DFT results

- CN* on Ru(101̄1), in-plane cell area 0.93 nm²: rev-vdW-DF2 (remark: a forced packing, past saturation) mean formation energy per adsorbate (11.9 per nm², against CH4(g), NH3(g) and H2(g)) 2.52 eV, mean formation energy per adsorbate (15.1 per nm², against CH4(g), NH3(g) and H2(g)) 3.13 eV
- atomic H adsorbed on Si-terminated IrSi(011) (axes b < a < c), in-plane cell area 1.57 nm²: rev-vdW-DF2 (remark: not checked against measurements) mean formation energy per adsorbate (0.6 per nm², against H2(g)) -0.36 eV, mean formation energy per adsorbate (7.6 per nm², against H2(g)) -0.48 eV, mean formation energy per adsorbate (10.2 per nm², against H2(g)) -0.49 eV, mean formation energy per adsorbate (12.7 per nm², against H2(g)) -0.44 eV, mean formation energy per adsorbate (17.8 per nm², against H2(g)) -0.30 eV
- CH₂CHCH₂* on Ir(211), in-plane cell area 1.09 nm²: optB88-vdW//rev-vdW-DF2 (remark: a forced packing, past saturation) mean formation energy per adsorbate (6.4 per nm², against CH4(g) and H2(g)) 2.46 eV, mean formation energy per adsorbate (7.3 per nm², against CH4(g) and H2(g)) 2.80 eV
- an adlayer of NH on Mo/Si-terminated tetragonal MoSi2(110), 1.25 nm² cell: r²SCAN+rVV10//rev-vdW-DF2 (remark: not checked against measurements; the surface itself rearranges; may be too high, as it was run without spin; may be far too high, as forms that rebuild the surface were set aside) mean formation energy per adsorbate (14.4 per nm², against NH3(g) and H2(g)) 0.11 eV
- layer of adsorbed CH₃C on Ni/Si-terminated NiSi(010) (lattice parameters b < a < c), in-plane cell area 1.16 nm²: rev-vdW-DF2 (remark: not checked against measurements; the surface itself rearranges; at best metastable in rev-vdW-DF2) mean formation energy per adsorbate (9.5 per nm², against CH4(g) and H2(g)) 2.27 eV
- an adlayer of atomic N on Co(0001), 0.85 nm² cell: optB88-vdW//rev-vdW-DF2 (remark: not checked against measurements) mean formation energy per adsorbate (1.2 per nm², against N2(g)) -0.54 eV, mean formation energy per adsorbate (4.7 per nm², against N2(g)) -0.51 eV, mean formation energy per adsorbate (7.1 per nm², against N2(g)) -0.35 eV, mean formation energy per adsorbate (9.4 per nm², against N2(g)) -0.23 eV, mean formation energy per adsorbate (10.6 per nm², against N2(g)) -0.09 eV, mean formation energy per adsorbate (11.8 per nm², against N2(g)) 0.01 eV
- H adatoms on the Ni-terminated (100) surface of δ-Ni₂Si (axes b < a < c), in-plane cell area 1.05 nm²: r²SCAN+rVV10//rev-vdW-DF2 (remark: not checked against measurements; the surface itself rearranges; at best metastable in rev-vdW-DF2) mean formation energy per adsorbate (23.9 per nm², against H2(g)) 0.05 eV
- Si-terminated NiSi₂(111) with an adlayer of CHC, in-plane cell area 1.15 nm²: r²SCAN+rVV10//rev-vdW-DF2 (remark: not checked against measurements; the surface itself rearranges; at best metastable in rev-vdW-DF2; may be far too high, as forms that rebuild the surface were set aside) mean formation energy per adsorbate (13.9 per nm², against CH4(g) and H2(g)) 4.31 eV
- an adlayer of atomic Si on Mo(111), 1.2 nm² cell: RPBE//rev-vdW-DF2 mean formation energy per adsorbate (0.8 per nm², against SiH4(g) and H2(g)) -1.67 eV, mean formation energy per adsorbate (5.8 per nm², against SiH4(g) and H2(g)) -1.76 eV, mean formation energy per adsorbate (6.7 per nm², against SiH4(g) and H2(g)) -1.58 eV, mean formation energy per adsorbate (8.3 per nm², against SiH4(g) and H2(g)) -1.31 eV, mean formation energy per adsorbate (11.6 per nm², against SiH4(g) and H2(g)) -0.99 eV, mean formation energy per adsorbate (14.1 per nm², against SiH4(g) and H2(g)) -0.83 eV
- an adlayer of atomic H on Si-terminated C54-TiSi2(111), 1.36 nm² cell: RPBE//rev-vdW-DF2 (remark: not checked against measurements; the surface itself rearranges) mean formation energy per adsorbate (13.2 per nm², against H2(g)) -0.07 eV, mean formation energy per adsorbate (13.9 per nm², against H2(g)) -0.07 eV, mean formation energy per adsorbate (17.6 per nm², against H2(g)) -0.04 eV, mean formation energy per adsorbate (22.0 per nm², against H2(g)) -0.03 eV, mean formation energy per adsorbate (23.5 per nm², against H2(g)) 0.00 eV
- adlayer of RuCp on Al-terminated RuAl(100), in-plane cell area 1.61 nm²: optB88-vdW//rev-vdW-DF2 (remark: not checked against measurements; a forced packing, past saturation) mean formation energy per adsorbate (5.0 per nm², against Ru(s), CH4(g) and H2(g)) 5.70 eV
- adlayer of Cp on N-terminated ε-TaN(10-11), in-plane cell area 1.96 nm²: optB88-vdW//rev-vdW-DF2 (remark: not checked against measurements) mean formation energy per adsorbate (0.5 per nm², against CH4(g) and H2(g)) 3.69 eV, mean formation energy per adsorbate (1.0 per nm², against CH4(g) and H2(g)) 3.69 eV, mean formation energy per adsorbate (1.5 per nm², against CH4(g) and H2(g)) 3.73 eV, mean formation energy per adsorbate (2.0 per nm², against CH4(g) and H2(g)) 3.77 eV, mean formation energy per adsorbate (2.6 per nm², against CH4(g) and H2(g)) 3.88 eV, mean formation energy per adsorbate (3.1 per nm², against CH4(g) and H2(g)) 3.93 eV
- Si-terminated TaSi₂(101̄2) with an adlayer of SiCl, in-plane cell area 1.53 nm²: RPBE//rev-vdW-DF2 (remark: not checked against measurements) mean formation energy per adsorbate (0.7 per nm², against SiH4(g), HCl(g) and H2(g)) -1.06 eV, mean formation energy per adsorbate (2.6 per nm², against SiH4(g), HCl(g) and H2(g)) -1.10 eV, mean formation energy per adsorbate (3.9 per nm², against SiH4(g), HCl(g) and H2(g)) -1.09 eV, mean formation energy per adsorbate (7.9 per nm², against SiH4(g), HCl(g) and H2(g)) -0.71 eV, mean formation energy per adsorbate (8.5 per nm², against SiH4(g), HCl(g) and H2(g)) -0.60 eV, mean formation energy per adsorbate (11.8 per nm², against SiH4(g), HCl(g) and H2(g)) -0.11 eV
- CHC* on Al/Rh-terminated RhAl(110), in-plane cell area 1.01 nm²: r²SCAN+rVV10//rev-vdW-DF2 (remark: not checked against measurements) mean formation energy per adsorbate (8.9 per nm², against CH4(g) and H2(g)) 4.26 eV, mean formation energy per adsorbate (11.9 per nm², against CH4(g) and H2(g)) 4.72 eV
- O-covered tetragonal WSi₂(112) surface with Si termination (atomic O adlayer), in-plane cell area 1.24 nm²: r²SCAN+rVV10//rev-vdW-DF2 (remark: not checked against measurements; the surface itself rearranges; may be far too high, as forms that rebuild the surface were set aside) mean formation energy per adsorbate (12.1 per nm², against O2(g)) -3.87 eV, mean formation energy per adsorbate (12.9 per nm², against O2(g)) -3.86 eV, mean formation energy per adsorbate (14.5 per nm², against O2(g)) -3.82 eV, mean formation energy per adsorbate (16.1 per nm², against O2(g)) -3.77 eV
- layer of Br adatoms on the (111) surface of Al₃Sc with mixed Al-Sc termination, in-plane cell area 1.16 nm²: rev-vdW-DF2 (remark: not checked against measurements) mean formation energy per adsorbate (6.9 per nm², against Br2(g)) -2.14 eV, mean formation energy per adsorbate (7.7 per nm², against Br2(g)) -2.08 eV, mean formation energy per adsorbate (10.3 per nm², against Br2(g)) -1.81 eV
- adlayer of Cp on Si-terminated HfSi(210) (axes b < c < a), in-plane cell area 1.07 nm²: optB88-vdW//rev-vdW-DF2 (remark: not checked against measurements) mean formation energy per adsorbate (0.9 per nm², against CH4(g) and H2(g)) 4.35 eV, mean formation energy per adsorbate (1.9 per nm², against CH4(g) and H2(g)) 4.38 eV, mean formation energy per adsorbate (2.8 per nm², against CH4(g) and H2(g)) 4.49 eV, mean formation energy per adsorbate (3.7 per nm², against CH4(g) and H2(g)) 4.63 eV
- atomic O adsorbed on Al-terminated γ-TiAl(110), in-plane cell area 1.37 nm²: rev-vdW-DF2 (remark: not checked against measurements; the surface itself rearranges; may be far too high, as forms that rebuild the surface were set aside) mean formation energy per adsorbate (19.0 per nm², against O2(g)) -4.66 eV
- an adlayer of NH on Al/Ir-terminated IrAl(110), 1.02 nm² cell: rev-vdW-DF2 (remark: not checked against measurements) mean formation energy per adsorbate (1.0 per nm², against NH3(g) and H2(g)) -0.12 eV, mean formation energy per adsorbate (3.9 per nm², against NH3(g) and H2(g)) -0.13 eV, mean formation energy per adsorbate (5.9 per nm², against NH3(g) and H2(g)) -0.14 eV, mean formation energy per adsorbate (7.8 per nm², against NH3(g) and H2(g)) -0.10 eV
- Al(CH₃)* on Cu(111), in-plane cell area 0.9 nm²: rev-vdW-DF2 (remark: not checked against measurements) mean formation energy per adsorbate (1.1 per nm², against Al(s), CH4(g) and H2(g)) -0.11 eV, mean formation energy per adsorbate (4.4 per nm², against Al(s), CH4(g) and H2(g)) -0.16 eV, mean formation energy per adsorbate (6.7 per nm², against Al(s), CH4(g) and H2(g)) -0.18 eV, mean formation energy per adsorbate (7.8 per nm², against Al(s), CH4(g) and H2(g)) -0.14 eV, mean formation energy per adsorbate (8.9 per nm², against Al(s), CH4(g) and H2(g)) 0.00 eV, mean formation energy per adsorbate (10.0 per nm², against Al(s), CH4(g) and H2(g)) 0.08 eV
- an adlayer of acac on Si-terminated PtSi(011) (axes b < a < c), 1.58 nm² cell, acac: acetylacetonate: rev-vdW-DF2 (remark: not checked against measurements; lies above a mixture of thinner and denser layers in rev-vdW-DF2) mean formation energy per adsorbate (3.2 per nm², against CH4(g), H2O(g) and H2(g)) 3.74 eV
- (CH₃)₃CN* on W(110), in-plane cell area 1.14 nm²: r²SCAN+rVV10//rev-vdW-DF2 (remark: not checked against measurements) mean formation energy per adsorbate (0.9 per nm², against CH4(g), NH3(g) and H2(g)) 0.69 eV, mean formation energy per adsorbate (1.8 per nm², against CH4(g), NH3(g) and H2(g)) 0.71 eV, mean formation energy per adsorbate (2.6 per nm², against CH4(g), NH3(g) and H2(g)) 0.80 eV, mean formation energy per adsorbate (3.5 per nm², against CH4(g), NH3(g) and H2(g)) 0.85 eV
- Br-covered Al₃Ti(110) surface with Al termination (atomic Br adlayer), in-plane cell area 1.4 nm²: optB88-vdW//rev-vdW-DF2 (remark: not checked against measurements) mean formation energy per adsorbate (0.7 per nm², against Br2(g)) -2.02 eV, mean formation energy per adsorbate (2.9 per nm², against Br2(g)) -2.03 eV, mean formation energy per adsorbate (4.3 per nm², against Br2(g)) -2.03 eV
- an adlayer of CHC on Co/Si-terminated CoSi2(110), 1.21 nm² cell: optB88-vdW//rev-vdW-DF2 (remark: not checked against measurements; the surface itself rearranges; at best metastable in rev-vdW-DF2) mean formation energy per adsorbate (9.9 per nm², against CH4(g) and H2(g)) 3.71 eV